Simulation summary

We ran r²SCAN on Au₃In₄K (space group P4/mmm) and found that its ΔHf is -0.33 eV atom⁻¹.
We ran AMSET without the carriers' screening of phonons (r2SCAN's bands fitted to HSE06's, with spin-orbit coupling) on MgP₄Si₂Zn (space group I-4) and found that its AMSET hole drift mobility at T = 600 K is 44 cm²/Vs, its AMSET power factor S²σ at optimal hole doping at 600 K is 26.1 μW/(cm K²), its AMSET-predicted Seebeck coefficient α at nh = 10¹⁹ cm⁻³ and T = 600 K is 419 μV/K, its dimensionless figure of merit at 600 K, optimized over hole concentration, for an assumed phonon thermal conductivity is 0.82, its second-best-axis μp at 600 K computed with AMSET is 41 cm²/Vs and its 1/τ_POP (holes, pure crystal, 600 K) is 54.0 per ps.
When Cu₂In₂MgS₅(30-1) surface (space group C2) is calculated with r²SCAN, the surface energy per unit area is 0.59 J/m².
When BaO₁₆Ta₆ (space group Amm2) is calculated with r2SCANh, the high-frequency dielectric constant is 4.74, the lowest optical phonon frequency at Γ is -57 cm-1 and the highest Γ-point phonon frequency including LO–TO splitting is 969 cm-1.
When orthorhombic zinc silicon nitride (space group Pna2₁) is calculated with r2SCAN with independent particles and HSE06's gap, at 589 nm, the birefringence at 589 nm (if below the direct band gap) is 0.033 and the refractive index at 589 nm (for photon energies below the direct gap) is 2.14.
We ran r²SCAN on Dy₆IrO₁₂ (space group R-3) and found that its density ρ is 8.84 g/cm3 and its formation energy with respect to competing phases is -27 meV/atom.
When CoFe₆Si (space group P4/mmm) is calculated with r2SCAN+DMFT at 600 K with a fixed double counting, paramagnetic, with an assumed rate for phonons, the electrical resistivity at 600 K from dynamical mean-field theory is 100.3 micro-ohm cm and the thermopower S (DMFT, PM phase, 600 K) is 1 μV/K.
When CaGeTe2 (space group R-3m) is calculated with r²SCAN, the high-frequency dielectric constant ε∞ (r2SCAN) is 12.05.
We ran r2SCAN+rVV10 on Cd₂HgS₂Se (space group Cmc2₁) and found that its mean atomic volume is 26.3 Å³ per atom.
When IrLaO₄ (space group P2₁/c) is calculated with r²SCAN, the ΔHf is -2.03 eV atom⁻¹.
When AcPt₃ (space group Pm-3m) is calculated with r²SCAN, the shear modulus of elasticity is 41 GPa and the elastic modulus (E) is 113 GPa.
When magnesium zirconate (space group R3c) (temperature: 300) is calculated with PBEsol, the c-axis lattice thermal conductivity at 300 K (BTE, PBEsol) is 10.27 W/mK.
When MnRhSi (space group Pnma) is calculated with r²SCAN (remark: the magnetic order is undecided), the highest magnetic moment on any atom is 3.77 μ_B, the Js is 1.07 T, the magnitude of the spin polarisation P at the Fermi energy is 7 % and the ferromagnetic stabilization energy relative to the lowest competing magnetic order is 4 meV per magnetic atom.
We ran HSE06 with spin-orbit coupling where it matters, at 300 K on AgAl3As2Te2 (space group P-4m2) and found that its electron density-of-states effective mass (HSE06) is 0.75 m0.
We ran Boltzmann equation in r2SCAN+rVV10, with Hg's mass set to 112.4 on As₄GeHgIn₂ (space group I-42m) (temperature: 300, grain: 20, mass of: Hg, mass: 112.4) (remark: without scattering by electrons; metallic, and in good metals electrons carry most of the heat; the lattice part leaves out scattering by electrons, so may be too high) and found that its orientation-averaged phonon thermal conductivity at 300 K from the Boltzmann transport equation using r²SCAN and a modified mass for one element is 4.35 W/mK, its lattice thermal conductivity along the most conductive direction at 300 K (BTE, r2SCAN, atomic mass of one element changed) is 4.49 W/mK, its smallest principal component of the lattice thermal conductivity tensor at 300 K from the Boltzmann transport equation with r²SCAN and a modified mass for one element is 4.28 W/mK, its ratio of maximum to minimum directional lattice thermal conductivity at 300 K from the Boltzmann transport equation with r2SCAN and an altered atomic mass for one element is 1.05, its r2SCAN BTE isotope-pure κph at T = 300 K, averaged over directions, with one element assigned a different mass is 4.37 W/mK and its κL along a at 300 K (BTE, r2SCAN, one element's mass modified) is 4.28 W/mK.
When ZnMnSi2O6 (space group C2/c) is calculated with HSE06, on the structure from r2SCAN, the high-frequency dielectric constant is 2.93.
We ran r²SCAN on S₈ScTi₄ (space group R-3m) (remark: the magnetic order is undecided) and found that its magnetic moment per atom is 0.01 μB/atom.
We ran Boltzmann equation in r2SCAN, with Ga's mass set to 114.8 on gallium(III) sulfide (space group R-3c) (temperature: 300, mass of: Ga, mass: 114.8) and found that its share of κ_lat due to interband phonon tunnelling at 300 K (r2SCAN, Boltzmann equation, mass substitution on one element) is 11.76 %, its four-phonon contribution to the total scattering rate of heat-carrying phonons at 300 K with one element's mass modified (BTE, r2SCAN) is 12.3 %, its κ-weighted median phonon MFP at 300 K with mass substitution on one element (Boltzmann transport, r2SCAN meta-GGA) is 21.6 nm, its κL along a at 300 K (BTE, r2SCAN, one element's mass modified) is 2.18 W/mK, its κL along b at 300 K (r2SCAN, phonon BTE, modified mass for one element) is 2.18 W/mK and its c-axis lattice thermal conductivity at 300 K from the Boltzmann transport equation in r2SCAN with the atomic mass of one element altered is 3.36 W/mK.
When InMoO₄ (space group Cmmm) is calculated with r2SCAN+U (remark: the magnetic order is undecided), the magnetic moment per atom is 0.17 μB/atom.
When Cs₂LiNbTe₄ (space group Fddd) is calculated with r2SCAN+rVV10, the mean atomic volume is 40.6 Å³ per atom.
We ran HSE06 on GaO₃Si (space group P-31m) and found that its a-axis lattice thermal conductivity at 300 K (BTE, HSE06) is 50.95 W/mK, its HSE06 phonon thermal conductivity in the b direction at 300 K from Boltzmann transport theory is 50.95 W/mK, its κL along c at 300 K (HSE06, phonon BTE) is 30.97 W/mK, its Λ50 at 300 K (phonon BTE, HSE06) is 312.4 nm, its isotopically pure mean κL at 300 K (HSE06, BTE) is 44.89 W/mK and its HSE06-BTE ratio of four-phonon to total scattering for heat-conducting modes at T = 300 K is 2.0 %.
When BaSn2P2 (space group R-3m) (start: HSE06) is calculated with GW (G₀W₀@HSE06), the calculated band-gap energy is 0.30 eV.
When layered lithium niobite is calculated with r²SCAN (remark: without LO-TO splitting), the maximum zone-center phonon frequency (no LO-TO splitting) is 715 cm-1.
We ran HSEsol on ordered Ga₀.₅Al₀.₅Sb (space group P-4m2) and found that its magnetic moment per atom is 0.00 μB/atom.